Calculated properties

* Au2In2Sb (gold indium antimonide) [P3m1, no. 156]: PET-OMAD-S (machine-learned potential) lowest optical phonon at the zone centre (negative if imaginary) 53.13 cm⁻¹
* Ti2N2Te [P-3m1, no. 164]: HSE06 lowest optical phonon at the zone centre (negative if imaginary) 64.75 cm⁻¹
* Ti2FeCoSb2 [R3m]: SevenNet-0 (machine-learned potential) lowest optical phonon at the zone centre (negative if imaginary) 74.74 cm⁻¹
* AuSnSb (gold tin antimonide) [F-43m, no. 216]: LDA lowest optical phonon at the zone centre (negative if imaginary) 95.87 cm⁻¹
* intermetallic Sc2Pd11AuIn2 [I4/mmm, no. 139]: PET-OMat-S (machine-learned potential) lowest optical phonon at the zone centre (negative if imaginary) 71.20 cm⁻¹
* C10H4F3NO2S [P21/c], at 6 GPa: HSE06+D3(BJ) lowest optical phonon at the zone centre (negative if imaginary) 27.94 cm⁻¹
* Ti5Ir3Ga2 [P3m1]: PET-OMat-S (machine-learned potential) lowest optical phonon at the zone centre (negative if imaginary) 33.01 cm⁻¹
* NbTi4N5 (niobium titanium nitride) [I4/mmm, no. 139]: SevenNet-0 (machine-learned potential) lowest optical phonon at the zone centre (negative if imaginary) -42.47 cm⁻¹
* UIrSb (uranium iridium antimonide) [F-43m, no. 216]: r2SCAN (remark: doubtful) lowest optical phonon at the zone centre (negative if imaginary) 64.11 cm⁻¹
* CaRhN (calcium rhodium nitride) [P4_2/mmc, no. 131]: SevenNet-l3i5 (machine-learned potential) lowest optical phonon at the zone centre (negative if imaginary) 79.41 cm⁻¹
* Ta5Nb4 [I4/mmm]: PET-OMat-S (machine-learned potential) lowest optical phonon at the zone centre (negative if imaginary) 79.62 cm⁻¹
* LiYRhSb (lithium yttrium rhodium antimonide) [F-43m, no. 216]: AM05 lowest optical phonon at the zone centre (negative if imaginary) 137.2 cm⁻¹
* intermetallic ZrRuZn5 [P4/mmm, no. 123]: PET-OMat-S (machine-learned potential) lowest optical phonon at the zone centre (negative if imaginary) 61.25 cm⁻¹
* NaNCO [R3m, no. 160], biaxial ε∥ = +1.2%, (0001) plane: PBEsol lowest optical phonon at the zone centre (negative if imaginary) 111.6 cm⁻¹, mean electronic relative permittivity 2.186, long-wavelength refractive index (mean over directions) 1.478, birefringence (extraordinary less ordinary index) 0.262; vs experimental value: unstrained NaNCO (F5_1 type, R3m): refractive index 1.389 (at 589 nm, in the basal plane)
* C3H6N6O5 [P2_1/c, no. 14]: rVV10 lowest optical phonon at the zone centre (negative if imaginary) 35.58 cm⁻¹
* Bi2Au2Sn [P3m1]: MACE-MPA-0 (machine-learned potential) (remark: doubtful: it relaxed to a cell whose proportions differ from the given one's by over 8%) lowest optical phonon at the zone centre (negative if imaginary) 38.81 cm⁻¹